Simulation summary

BeHgMg2Te4 (beryllium mercury magnesium telluride) (R3m, rhombohedral) by DFT-PBEsol -> Debye temperature from elastic constants 174.9 K
Sc2Fe3Ir intermetallic (R-3m, rhombohedral) by DFT-PBEsol -> density of states N(E) averaged over approximately E_F ± 0.2 eV 0.955 states/eV per atom, spin polarisation of the electronic states near the Fermi level -2.63 %, Hill shear modulus 69.94 GPa, Young's modulus E in the Hill approximation 181.8 GPa, single-crystal elastic constant C11 232.4 GPa, single-crystal elastic constant C12 94.32 GPa
Cs2Rb2NaAg3S4 (Fmm2, orthorhombic) by r2SCAN+D3(BJ)-ATM -> mean electronic dielectric constant ε_∞ 4.578, n_∞ (orientational average) 2.140
Cd4SSe3 (R3m, rhombohedral), biaxially strained by +1% in the (0001) plane by Stillinger-Weber (force field) -> volume 27.3 Å³/atom
MgGa2Se3Te (P1, triclinic), under uniaxial strain of +0.75% in the [010] direction by DFT-r2SCAN -> maximum first-shell bond length around selenium 2.601 Å, average Poisson strain -0.237 %
LaLuSe3 (lanthanum lutetium selenide) (Pnma, orthorhombic) by DFT-PBEsol -> lowest zone-centre optic mode frequency (negative when imaginary) 28.36 cm⁻¹, mean electronic dielectric constant ε_∞ 8.661, n_∞ (orientational average) 2.943
NbW2Mo intermetallic (Fm-3m, cubic) by DFT-HSE06 -> calculated VBM–CBM gap 0.00 eV
Cs8AsPI2 (C2/m, monoclinic) by DFT (LDA) (remark: doubtful: it includes the strain energy of another functional's geometry) -> E_mix (ref. Cs4AsI and Cs4PI, both R-3m) 0.137 meV/atom